Calculated properties

V2FeBaAg2O8 (#164)
functional: MGGAC
max. atomic spin moment ms: 3.724 μB

GaIn2Al3P4As2 (#8)
functional: MACE-MPA-0 (machine-learned potential)
formation enthalpy: -0.42 eV atom⁻¹

Sc5SiS4(110) surface (#87), film 17.5 angstroms in thickness
functional: DFT-PBEsol
workfunction: 2.83 eV

SrAs(100) surface (#71), film 11.4 angstroms in thickness
functional: DFT-HSE06
calculated band gap Eg: 0.40 eV

ScYCS(11-20) surface (#160), film 8.9 angstroms in thickness
functional: LDA+SOC
calculated band gap Eg: 0.00 eV

BiLaTe (#62), La-site Zr (ZrLa), site fraction 1/8
functional: DFT-r2SCAN
unit-cell parameter a: 8.090 angstrom
lattice parameter b: 4.389 angstrom
cell parameter along the c axis: 11.02 angstrom
average distance from the dopant site to its 9 nearest neighbors: 3.295 angstrom
atomic volume change ΔΩ/Ω0: -2.153 %

Rh9TaNp2 (#164)
functional: HISS
remark: doubtful: the cell isn't fully relaxed
electronic density of states near the Fermi level (within about 0.4 eV): 0.451 states/eV per atom
degree of spin polarisation around EF: 0.27 %
max. atomic spin moment ms: 2.879 μB
mixing enthalpy with respect to Pm-3m NpRh3 and Pm-3m TaRh3: 14.19 meV atom⁻¹

RhNb2S6 (#12)
functional: r2SCAN+D3(BJ)
unit-cell parameter a: 11.93 angstrom
lattice parameter b: 3.208 angstrom
cell parameter along the c axis: 9.952 angstrom
theoretical density: 4.673 g/cm³
mean nearest-neighbour (NN) spacing: 2.382 angstrom
β (conventional cell): 116.2 degrees

Au2Ba3Ge4 (#12), neutral Ge-on-Au antisite (GeAu), calculated in a cell of 27 atoms
functional: DFT-r2SCAN
mean radial shift ⟨Δr⟩ of the defect's first neighbours (negative if inward): -0.015 angstrom
largest atomic shift in the host crystal: 0.186 angstrom

V6Ge2P (#157)
functional: DFT-HSE06
electronic density of states near the Fermi level (within about 0.4 eV): 0.655 states/eV per atom

Pd3S4 (#227), S-site Cl (ClS), site fraction 1/32
functional: HISS
electronic density of states near the Fermi level (within about 0.4 eV): 0.252 states/eV per atom

HfZnLaAs3 (#11)
functional: r2SCAN+rVV10
electronic density of states near the Fermi level (within about 0.4 eV): 0.114 states/eV per atom